First-principles data

HSE06 on r2SCAN geometries run on amorphous InGaZnO₄ with a low mass density of 5.53 g cm⁻³, O atom (bonded to 1 Ga and 2 Zn; 2.84 Å from the defect) at interstitial H (charge -1; as H on metal; nearest metals Ga at 1.6 Å, Zn at 1.7 Å, Ga at 3.1 Å, Ga at 3.1 Å and Ga at 3.1 Å) (remark: such values missed their lab check; a learned potential made the glass; usually not the lowest form at this charge) finished: ¹⁷O quadrupole coupling constant (C_Q) = 4.90 MHz